DFT results

Formula  Case  Theory  Remark  Result
Al(CH3)2Cl adsorbed on Al/Ni-terminated NiAl(110) precovered with 7.5 CH3 per nm²  0.94 nm² cell  rev-vdW-DF2  an adsorbed state may be short-lived; the layer has a lower arrangement that the search missed  longest Al-C bond length within the adsorbate 1.96 Å; Al-Cl bond length within the adsorbate 2.15 Å
Al(CH3)2 on Al/Rh-terminated RhAl(110) in the presence of preadsorbed fluorine (11.9 × 10¹⁴ atoms/cm²)  1.01 nm² cell  rev-vdW-DF2  the surface itself rearranges; the layer rearranges into a lower form than its reference; an adsorbed state may be short-lived; the layer has a lower arrangement that the search missed; may include a further rebuilding of the surface  longest Al-C bond length within the adsorbate 1.95 Å; C-H bond length within the adsorbate 1.10 Å